Simulation summary

1. Ge(111), with one H on each top Ge atom, etch step (*Ge)GeHCl2 → *GeH + GeCl2(g) (GeCl2 leaving), 1.25 nm² cell: HSE06-D3(BJ)//r2SCAN+rVV10 with a ωB97M-V cluster correction (remark: r2SCAN+rVV10 missed its lab check on desorption) energy change on reaction to the separated products 1.11 eV
2. BPSG (Si28B6P4O75 model, Si:B:P = 14:3:2), reaction Si-O + HCl → Si-Cl + H-O of one molecule with one Si-O bond, for one 1.61 Å Si–O bond chosen for its low-energy transition state, attacked Si coordinated by 4 O, leaving O by 2 Si, Si–O–Si angle 140°: rev-vdW-DF2 on r2SCAN+rVV10 geometries (remark: the same calculation in r2SCAN+rVV10 missed its lab check on reaction energies; the glass is a bond-switching model; the attacked bond doesn't fully break) energy of reaction from the separated gas molecule and glass, negative when energetically favored 0.59 eV